First-principles data

formula	symmetry	case	functional	remark	result
rhombohedral Mg2AsPSe6	R3	-	rVV10	-	shear modulus (VRH average) 16.64 GPa; Young's modulus (Voigt–Reuss–Hill average) 41.87 GPa; highest Γ-point phonon frequency of the simulation cell 404.2 cm-1; mixing enthalpy with respect to R-3 MgPSe3 and R-3 MgAsSe3 3.661 meV per atom; ν (Hill average) 0.258
TiGeN2O	Cc	-	PBEsol	without LO-TO splitting	highest-frequency Γ mode without LO–TO splitting 875 cm-1
orthorhombic AgLiTe (silver lithium telluride)	Pnma	-	PBEsol	without LO-TO splitting	highest-frequency Γ mode without LO–TO splitting 347 cm-1
As4Se3Te3	Cm	-3% biaxial strain in the (100) plane, other dimensions held	r²SCAN+D3(BJ)	without LO-TO splitting	highest-frequency Γ mode without LO–TO splitting 245 cm-1
MgB2O4	Cccm	-	r2SCAN	without LO-TO splitting	highest-frequency Γ mode without LO–TO splitting 1268 cm-1
cubic intermetallic TiNbMoCu	F-43m	biaxially strained by +0.5% in the (001) plane	r2SCAN	-	theoretical density 8.006 g/cm^3; mean distance to the closest neighbouring atom 2.725 Å; shortest bond length from Nb to its first coordination sphere 2.725 Å; longest Nb bond length in the first coordination shell 2.725 Å; strain perpendicular to the (001) plane -0.678 %
trigonal intermetallic Ni2Ga2Al	P-3m1	-	GAM	-	ΔH_f -0.44 eV per atom
triclinic Be2ZnCd3Te6 (beryllium zinc cadmium telluride)	P1	-	PBEsol	-	incompressibility 48 GPa
rhombohedral intermetallic RuCo2Ni2	R-3m	-	MACE-MPA-0 (machine-learned potential)	without LO-TO splitting	highest-frequency Γ mode without LO–TO splitting 247 cm-1
cubic Sr2RuH6 (strontium ruthenium hydride)	Fm-3m	-	PET-OMAD-S (machine-learned potential)	without LO-TO splitting	highest-frequency Γ mode without LO–TO splitting 1771 cm-1
MgSe	R3m	+3% uniaxial strain along [1-100]	r2SCAN	-	E(ε) − E(0) 3.631 meV per atom; uniaxial normal stress (compression negative) 1.508 GPa
GaAl2N3	P63mc	-	PET-OMat-S (machine-learned potential)	-	isotropic average of the lattice thermal conductivity tensor at room temperature 136.1 W/(m K); lattice contribution to the thermal conductivity normal to the c axis at room temperature 158.7 W/(m K); lattice thermal conductivity in the c direction at room temperature 90.94 W/(m K); directionally averaged lattice thermal conductivity at room temperature without isotope scattering 142.7 W/(m K)
tetragonal BaRaSe2 (barium radium selenide)	P4/mmm	1/1 superlattice	r2SCAN	-	total (electronic + ionic) dielectric constant 12.8
orthorhombic Cs2SICl3Br2	Fmm2	-	r2SCAN	-	cell volume per atom 34.4 Å^3/atom
orthorhombic PtGe2 (platinum germanide)	Pnnm	biaxially strained by +1% in the (001) plane	PBEsol	-	frequency of the lowest Γ-point optical mode (negative values denote imaginary frequencies) 73.45 cm-1
triclinic Pb2HfZrO6 (lead hafnium zirconium oxide)	P1	-	PET-OMat-S (machine-learned potential)	-	frequency of the lowest Γ-point optical mode (negative values denote imaginary frequencies) 21.60 cm-1